Simulation summary

Compound, Case, Theory, Remark, ¹¹⁵In quadrupolar coupling constant C_Q [MHz]
amorphous InGaZnO4 of low density (5.53 g/cm³), "In atom (bonded to 5 O; 3.61 Å from the defect) at interstitial H (charge -1; as H on metal; nearest metals In at 1.9 Å, In at 2.0 Å, In at 3.6 Å, In at 3.7 Å and In at 3.7 Å)", HSE06 on r2SCAN geometries, "such values missed their lab check, which had only other elements; a learned potential made the glass; usually not the lowest form at this charge", -232